ordered Ta0.75Nb0.25FeCoGa (P-43m, cubic), (111)-plane biaxial strain: -3% | PET-OMat-S (machine-learned potential) | energy relative to the unstrained cell 30.63 meV/atom | mean in-plane stress, positive in tension -12.99 GPa
Zn3Au4Mn (I4/mmm, tetragonal) | PBEsol | net magnetic moment 0.49 μB per atom
C20H10N2 (P-1), at 4 GPa | r2SCAN+rVV10 | hole mass (harmonic mean over directions) 2.193 m_e
Mg3Nb6O11 (P-3m1), +1.5% biaxial strain in the (10-10) plane, other dimensions held | SG4 | calculated band gap 0.15 eV
Si2Ge3C (P3m1, trigonal) | PBEsol | calculated band gap 0.00 eV
Z-phase CrTaN (P4/nmm, tetragonal) | LDA | density of states within about 0.2 eV of the Fermi level 0.363 states/eV per atom
PdPtSi4 (R-3m, rhombohedral) | r2SCAN | density 7.162 g/cm³ | mean distance to the nearest neighbour 2.494 Å | lattice constant a 4.085 Å | lattice constant c 19.92 Å | mean distance from the Pt site to its 8 nearest neighbours 2.501 Å
GaFe6Ge2 (P-62m, hexagonal) | PBEsol | net magnetic moment 1.35 μB per atom
Cu3VS3Te (R3m) | PBEsol (remark: doubtful) | static dielectric constant 9.3
Ir6FeHf (Fm-3m, cubic), constrained to the HfTaIr6 lattice | r2SCAN | density of states within about 0.2 eV of the Fermi level 0.931 states/eV per atom | spin polarisation near the Fermi level 28.96 % | largest spin moment on one atom 3.414 μB
ordered Cd0.5Hg0.5Se0.75S0.25 (Pm, monoclinic) | r2SCAN | onset of strong absorption (10 per μm) 1.876 eV | reflectance at 589 nm 25.55 % | refractive index at 589 nm 2.892 | extinction coefficient at 589 nm 0.625 | refractive index at 193 nm 1.775 | extinction coefficient at 193 nm 1.491
InCu4Ca (F-43m, cubic), (110)-plane biaxial strain: +3% | PET-OMat-S (machine-learned potential) | volume 16.5 Å³ per atom
pyrite-type SiN2, +2.4% biaxial strain in (001), no Poisson relaxation | SCAN+rVV10 | energy relative to the unstrained cell 21.43 meV/atom | mean in-plane stress, positive in tension 19.23 GPa
Ni2PdPtSiGe3 (Pm, monoclinic), [001] axis strained uniaxially by -0.8% | r2SCAN | lattice constant a 5.523 Å | lattice constant b 3.524 Å | lattice constant c 5.935 Å | density 9.559 g/cm³ | mean distance to the nearest neighbour 2.368 Å | shortest distance from Ge to its first shell of neighbours 2.321 Å
Pt2VS6 (R-3, rhombohedral), ferromagnetic | LDA | density of states within about 0.4 eV of the Fermi level 0.473 states/eV per atom | spin polarisation near the Fermi level 73.47 % | largest spin moment on one atom 1.119 μB
Nb4Si3 (I4/mmm) | r2SCAN | volume 16.0 Å³ per atom